{"formula": "C₂₀H₂₄Cl₂N₈Ru", "sg": "I4, no. 79", "xc": "r²SCAN+rVV10", "electron DOS mass mde [mₑ]": 10, "effective DOS Nc (T = 300 K) [cm^-3]": 8.4e+20, "ΔE to next CB [eV]": 0.01, "hole effective mass mh* [mₑ]": 29, "density of states effective mass of holes [mₑ]": 20, "hole effective density of states (Nv) at room temperature [cm^-3]": 2.3e+21}